First-principles data

Within HSE, the Al vacancy in corundum (Al₂O₃) (charge 0, spin 3/2, about C3 symmetry, nucleus: Al with 6 O at 1.76 to 2.08 Å, 1.94 Å from the atom with the most spin, mean of 3 alike) (remark: the ground state is unsure) is found to have a quadrupole coupling eQVzz/h of ²⁷Al of -5.74 MHz, a field-gradient asymmetry η of 0.52, a net spin on the atom (in its Voronoi cell) of -0.006 electrons, a net s spin on the atom (in its PAW sphere) of -0.002 electrons, a net p spin on the atom (in its PAW sphere) of -0.003 electrons and a net d spin on the atom (in its PAW sphere) of -0.001 electrons.

As on the N site in wurtzite AlN (charge +2, spin 1, about Cs symmetry, nucleus: Al with 4 N at 1.85 to 2.15 Å, 1 As at 2.49 Å and 3 Al at 2.62 Å, 2.49 Å from the atom with the most spin) was studied in HSE, where its quadrupole coupling eQVzz/h of ²⁷Al equals 16.1 MHz, its field-gradient asymmetry η equals 0.08, its net spin on the atom (in its Voronoi cell) equals 0.044 electrons, its net s spin on the atom (in its PAW sphere) equals -0.004 electrons, its net p spin on the atom (in its PAW sphere) equals 0.004 electrons and its net d spin on the atom (in its PAW sphere) equals 0.013 electrons.